compound	space group	system	functional	remark	isotropic hyperfine interaction with the ²⁹Si nucleus [MHz]	A<sub>dip</sub>(²⁹Si) (A∥ = A<sub>iso</sub> + 2A_dip) [MHz]
diamond cubic Si	Fd-3m	Zn on Si's site next to a vacancy of Si, charge -1, spin 1/2, about Cs symmetry, nucleus: Si with 3 Si at 2.36 to 2.41 Å and 1 Zn at 2.76 Å, 3.62 Å from the atom with the most spin, mean of 2 alike	r2SCAN on HSE06 geometries	rough, as it's sensitive to the k-mesh; the isotropic part lacks core polarization	-68.7	-5.40